clean α-Al<sub>2</sub>O<sub>3</sub>(0001) surface, surface Al atom (bonded to 5 O; 1.6 Å below the adsorbate-free surface's top heavy atom) beside reacted NbCl5 (split into Cl4Nb (on Al and O) and Cl (on Al)), coverage 0.73 per nm² by r²SCAN+rVV10 (remark: other products may be lower) => shortest bond length Al-O 1.77 Å, longest bond length Al-O 1.99 Å